{"compound": "cubic Tl4CeU3S12", "space_group": "#229", "method": "r2SCAN+rVV10", "mean Bader basin volume V_Bader of Tl [Å3]": 32.4, "mean Bader basin volume V_Bader of Ce [Å3]": 17.9, "mean Bader basin volume V_Bader of U [Å3]": 17.7, "mean Bader basin volume V_Bader of S [Å3]": 29.6}
{"compound": "triclinic C28H32MnN10O8", "space_group": "#2", "method": "r2SCAN+rVV10", "mean Bader basin volume V_Bader of Mn [Å3]": 10.3, "mean Bader basin volume V_Bader of C [Å3]": 10.1, "mean Bader basin volume V_Bader of O [Å3]": 16.5, "mean Bader basin volume V_Bader of N [Å3]": 11.1, "mean Bader basin volume V_Bader of H [Å3]": 5.6}
{"compound": "tetragonal NdCo4B4", "space_group": "#86", "method": "DFT-r2SCAN", "mean Bader basin volume V_Bader of Nd [Å3]": 16.8, "mean Bader basin volume V_Bader of Co [Å3]": 10.5, "mean Bader basin volume V_Bader of B [Å3]": 8.6}
{"compound": "tetragonal Pd14AlSn", "space_group": "#123", "method": "DFT-r2SCAN", "mean Bader basin volume V_Bader of Pd [Å3]": 15.7, "mean Bader basin volume V_Bader of Al [Å3]": 7.2, "mean Bader basin volume V_Bader of Sn [Å3]": 14.4}
{"compound": "hexagonal SrPtTe", "space_group": "#194", "method": "r2SCAN+rVV10", "mean Bader basin volume V_Bader of Sr [Å3]": 18.7, "mean Bader basin volume V_Bader of Pt [Å3]": 28.8, "mean Bader basin volume V_Bader of Te [Å3]": 30.7}
{"compound": "La2MgGa7", "space_group": "P-4m2", "method": "DFT-r2SCAN", "mean Bader basin volume V_Bader of La [Å3]": 23.9, "mean Bader basin volume V_Bader of Mg [Å3]": 6.8, "mean Bader basin volume V_Bader of Ga [Å3]": 21.9}
{"compound": "X2 phase Y2SiO5", "method": "DFT-r2SCAN", "mean Bader basin volume V_Bader of Y [Å3]": 12.7, "mean Bader basin volume V_Bader of Si [Å3]": 2.8, "mean Bader basin volume V_Bader of O [Å3]": 15.8}
{"compound": "La3Fe2Ge2N3", "space_group": "I4/mmm", "method": "DFT-r2SCAN", "mean Bader basin volume V_Bader of La [Å3]": 20.0, "mean Bader basin volume V_Bader of Fe [Å3]": 13.5, "mean Bader basin volume V_Bader of Ge [Å3]": 17.3, "mean Bader basin volume V_Bader of N [Å3]": 15.7}
{"compound": "rhombohedral Ni15O16", "space_group": "#166", "method": "r2SCAN+U", "mean Bader basin volume V_Bader of Ni [Å3]": 8.2, "mean Bader basin volume V_Bader of O [Å3]": 10.3}
{"compound": "rhombohedral Y2Co17H3", "space_group": "#166", "method": "DFT-r2SCAN", "mean Bader basin volume V_Bader of Y [Å3]": 13.9, "mean Bader basin volume V_Bader of Co [Å3]": 11.9, "mean Bader basin volume V_Bader of H [Å3]": 4.0}
{"compound": "CuGaTeSe", "space_group": "Cc", "method": "r2SCAN+rVV10", "mean Bader basin volume V_Bader of Cu [Å3]": 15.9, "mean Bader basin volume V_Bader of Ga [Å3]": 16.4, "mean Bader basin volume V_Bader of Te [Å3]": 35.3, "mean Bader basin volume V_Bader of Se [Å3]": 28.9}
{"compound": "CuInAl", "space_group": "P4/nmm", "method": "DFT-r2SCAN", "mean Bader basin volume V_Bader of Cu [Å3]": 22.1, "mean Bader basin volume V_Bader of In [Å3]": 21.5, "mean Bader basin volume V_Bader of Al [Å3]": 10.7}
{"compound": "tetragonal CaRh2In2", "space_group": "#127", "method": "DFT-r2SCAN", "mean Bader basin volume V_Bader of Ca [Å3]": 13.7, "mean Bader basin volume V_Bader of Rh [Å3]": 22.8, "mean Bader basin volume V_Bader of In [Å3]": 18.0}
{"compound": "monoclinic KIn2PaCl8", "space_group": "#10", "method": "r2SCAN+rVV10", "mean Bader basin volume V_Bader of K [Å3]": 22.4, "mean Bader basin volume V_Bader of In [Å3]": 31.8, "mean Bader basin volume V_Bader of Pa [Å3]": 17.8, "mean Bader basin volume V_Bader of Cl [Å3]": 33.6}
{"compound": "tetragonal CaMg4Au5", "space_group": "#123", "method": "DFT-r2SCAN", "mean Bader basin volume V_Bader of Ca [Å3]": 13.4, "mean Bader basin volume V_Bader of Mg [Å3]": 5.8, "mean Bader basin volume V_Bader of Au [Å3]": 30.0}
{"compound": "monoclinic KLiHgBr4", "space_group": "#11", "method": "r2SCAN+rVV10", "mean Bader basin volume V_Bader of K [Å3]": 22.7, "mean Bader basin volume V_Bader of Li [Å3]": 3.7, "mean Bader basin volume V_Bader of Hg [Å3]": 23.5, "mean Bader basin volume V_Bader of Br [Å3]": 38.9}